DFT results

Ni10Sn3 (P63/m), Sb substituting for Sn, 1 in 6
functional: r2SCAN
density of states N(E) averaged over approximately E_F ± 0.4 eV: 1.089 states/eV per atom

YAuSi (Pnma)
functional: PBEsol
density of states N(E) averaged over approximately E_F ± 0.4 eV: 0.417 states/eV per atom
shear modulus (VRH average): 56.14 GPa
VRH-averaged elastic modulus E: 144.6 GPa
VRH Poisson's ratio: 0.288
polycrystalline longitudinal sound velocity: 4.552 km s⁻¹
aggregate shear-wave velocity V_S: 2.485 km s⁻¹